Calculated properties

transition-state theory on rev-vdW-DF2//r2SCAN+rVV10 predicts that the reaction [C4H9S]* + Ru(EtCp)2 → EtCp* + [C4H9S]Ru(EtCp) (Ru(EtCp)2 = bis(ethylcyclopentadienyl)ruthenium) at a full inhibitor layer of butanethiol (bound by BuSH → C4H9S* + ½ H2; 7.0 per nm²) on clean Rh(111) (0.99 nm² supercell, gas pressure 10 Pa) (remark: not checked against measurements; a structure isn't fully relaxed; a surface atom is drawn up, over an unknown barrier; an inhibitor lifts off the surface, over an unknown barrier; from a constrained structure, not a true saddle; its electronic state is in doubt; r2SCAN+rVV10's magnetism here may be an artefact; with estimated vibrations) has a log10 of the rate constant from the adsorbed state in s⁻¹ at 250 °C of -34.3.
r2SCAN+rVV10 gives the reaction Mo(CO)6 → Mo(CO)5* + CO* at a full inhibitor layer of hexafluoroacetylacetone (enol) (bound by Hhfac → C5HO2F6* + ½ H2; 2.8 per nm²) on TiN(100) (clean surface) (1.78 nm² periodic slab model) (remark: not checked against measurements; from a constrained structure, not a true saddle; its electronic state is in doubt) an energy barrier with respect to the adsorbed state of 4.74 eV.
transition-state theory on ωB97M-V//r2SCAN+rVV10 predicts that H2 adsorbed on β-Si3N4(0001) with 6.0 OH and 6.0 NH per nm², carrying the product of O-H* + Ru(dmpd)2 → O-Ru(dmpd)* + Hdmpd (1.50 nm² supercell, gas pressure 10 Pa) (remark: not checked against measurements; the precursor's own reaction is doubtful; the slab has a lower form) has a log10 of the equilibrium fractional coverage by the intact molecule at 250 °C, ignoring reactions of -8.9.
optB88-vdW//r2SCAN+rVV10 gives the reaction HfCl4 → HfCl3* + Cl* at a full inhibitor layer of 1,2-ethanedithiol (bound by ethanedithiol → C2H5S2* + ½ H2; 3.2 per nm²), less one molecule per cell, on clean Ru(0001) (1.57 nm² periodic slab model) (remark: not checked against measurements) a ΔE, separated reactants → adsorbed products of -2.68 eV.
RPBE//r2SCAN+rVV10 predicts that MoO2Cl2 adsorbed on Co(0001), with a full layer of H in fcc hollows (0.84 nm² cell) (remark: not checked against measurements) has a molecular adsorption energy (negative if bound) of 0.26 eV.
transition-state theory on rev-vdW-DF2//r2SCAN+rVV10 gives MoCl5 adsorbed on a full inhibitor layer of hexanethiol (bound by HexSH → C6H13S* + ½ H2; 5.9 per nm²) on clean Mo(110) (1.54 nm² periodic slab model) (remark: not checked against measurements; each molecule is taken to wait as the bound ion; the adsorbed precursor is ionized, so this holds only at about one per cell; with estimated vibrations) an Arrhenius E_des for intact molecular desorption at 400 °C of 1.00 eV, a log10 of the first-order rate constant for molecular desorption in s⁻¹ at 250 °C of 7.2, a log10 of the first-order rate constant for molecular desorption in s⁻¹ at 400 °C of 9.4 and a log10 of the first-order rate constant for molecular desorption in s⁻¹ at 550 °C of 10.7.
r2SCAN+rVV10 predicts that the reaction O-[C10H23Si]* + MoCl5 → O-MoCl4* + [C10H23Si]Cl at a full inhibitor layer of (dimethylamino)dimethyl(octyl)silane (bound by SiMe2(nOct)(NMe2) + H* → SiC10H23* + C2H7N; 2.8 per nm²) on amorphous SiO2 with 4.1 OH per nm² (1.45 nm² cell) (remark: not checked against measurements; one patch of a glass that a learned potential made; the slab has a lower form) has an apparent barrier (transition state vs. separated reactants) of 1.58 eV, an energy barrier with respect to the adsorbed state of 2.41 eV, a ΔE, separated reactants → adsorbed products of 0.60 eV and an overall energy change of reaction from isolated reactants to isolated products of 0.50 eV.
r2SCAN+rVV10 gives the reaction WCl5 → WCl4* + Cl* at a full inhibitor layer of aniline (bound by aniline → C6H6N* + ½ H2; 2.7 per nm²), less one molecule per cell, on clean W(110) (1.48 nm² periodic slab model) (remark: not checked against measurements) a ΔE, separated reactants → adsorbed products of -5.09 eV.
r2SCAN+rVV10 predicts that the reaction HfCp(OMe)3 → Hf(C5H5)(OMe)2* + OMe* (HfCp(OMe)3 = (cyclopentadienyl)trimethoxohafnium) at a full inhibitor layer of acetylacetone (enol) (bound by Hacac → C5H7O2* + ½ H2; 2.7 per nm²) on bare Cu(111) (1.48 nm² cell) (remark: not checked against measurements; a product has no bond to the surface, and might desorb; the inhibitors move aside, over an unknown barrier) has a ΔE, separated reactants → adsorbed products of -0.80 eV.
rev-vdW-DF2//r2SCAN+rVV10 gives the reaction Si-H* + RuO4 → Si-(RuO4·H)* on H-terminated Si₀.₅Ge₀.₅(100)-(2×1) (one H per dimer atom) (1.22 nm² periodic slab model) (remark: r2SCAN+rVV10 missed its lab check on barriers; a lower, reacted state exists; one random arrangement of the alloy) an energy barrier with respect to the adsorbed state of 0.04 eV.
HSE06-D3(BJ)//r2SCAN+rVV10 predicts that the reaction Ru(C5H5)* + H2 → RuH(C5H5)* + H* (with that H on an atom that held the fragment) on O-Ru(C₅H₅)*-bearing amorphous Ta₂O₅ (4.7 OH per nm²) from O-H* + Ru(C5H5)2 → O-Ru(C₅H₅)* + C5H6 (1.27 nm² periodic slab model) (remark: not checked against measurements; a bond of the adsorbed molecule is much longer than in the gas; one patch of a glass that a learned potential made; the adsorbed and transition states count from slightly different forms of the surface; the slab has a lower form) has an energy barrier with respect to the adsorbed state of 1.24 eV.
HSE06-D3(BJ)//r2SCAN+rVV10 predicts that the reaction C3H9OSi* + H2O → C3H10OSi + OH* at a full inhibitor layer of (dimethylamino)trimethylsilane (bound by SiMe3(NMe2) + H* → SiC3H9* + C2H7N; 2.8 per nm²) on (0001) surface of wurtzite CoO bearing 5.7 bridging OH groups per square nanometre, representing cobalt native oxide (1.40 nm² periodic slab model) (remark: r2SCAN+rVV10 missed its lab check on layers' densities and losses; a higher saddle may lie on the way; the saddle may be that of another motion; the top comes before the co-reactant splits) has an apparent barrier (transition state vs. separated reactants) of 0.28 eV.
transition-state theory on rev-vdW-DF2//r2SCAN+rVV10 gives the reaction [C6H6N]* + MoCl5 → Cl* + [C6H6N]MoCl4 at a full inhibitor layer of aniline (bound by aniline + OH* → C6H6N* + H2O; 3.3 per nm²) on hydroxylated hexagonal La₂O₃(0001) (10.0 OH/nm²) (1.20 nm² supercell, gas pressure 10 Pa) (remark: not checked against measurements; from a constrained structure, not a true saddle; other bonds change too; the constraint may raise the top; the slab has a lower form; the surface has many forms, and lower ones may exist; with estimated vibrations) a log10 of the reverse rate constant in s⁻¹ at 400 °C of -4.9.
transition-state theory on rev-vdW-DF2//r2SCAN+rVV10 predicts that the reaction Ru(dmbd)(CO)3 → Ru(dmbd)(CO)2* + CO (Ru(dmbd)(CO)3 = tricarbonyl(2,3-dimethylbutadiene)ruthenium) on H-terminated 4H-SiC(0001) (one H per surface Si atom) (0.98 nm² supercell, gas pressure 10 Pa) (remark: this method missed its lab check on sticking probabilities; on the hexagonally stacked one of this polytype's two terraces) has a log10 of the site-normalized net reaction rate in s⁻¹ at 150 °C, with competing channels neglected of -16.4, a log10 of the site-normalized net reaction rate in s⁻¹ at 250 °C, with competing channels neglected of -13.3, a log10 of the site-normalized net reaction rate in s⁻¹ at 350 °C, with competing channels neglected of -11.2 and a log10 of the site-normalized net reaction rate in s⁻¹ at 450 °C, with competing channels neglected of -9.6.
HSE06-D3(BJ)//r2SCAN+rVV10 gives the reaction [C6H5N]H* + Hf(NMe2)4 → [C6H5N]Hf(NMe2)3* + HNMe2 (Hf(NMe2)4 = tetrakis(dimethylamido)hafnium) at a full inhibitor layer of aniline (bound by aniline → C6H6N* + H*; 1.7 per nm²) on bare a-HfO₂ (1.19 nm² periodic slab model) (remark: not checked against measurements; one patch of a glass that a learned potential made) an apparent barrier (transition state vs. separated reactants) of 0.18 eV, an energy barrier with respect to the adsorbed state of 2.05 eV, a ΔE, separated reactants → adsorbed products of -0.70 eV and an overall energy change of reaction from isolated reactants to isolated products of -0.47 eV.
transition-state theory on optB88-vdW//r2SCAN+rVV10 predicts that tetrakis(dimethylamido)hafnium adsorbed on clean Ta(110) (1.23 nm² periodic slab model) (remark: not checked against measurements) has an Arrhenius E_des for intact molecular desorption at 250 °C of 2.87 eV, a log10 of the first-order rate constant for molecular desorption in s⁻¹ at 150 °C of -11.8, a log10 of the first-order rate constant for molecular desorption in s⁻¹ at 250 °C of -5.2, a log10 of the first-order rate constant for molecular desorption in s⁻¹ at 350 °C of -0.8 and a log10 of the first-order rate constant for molecular desorption in s⁻¹ at 450 °C of 2.4.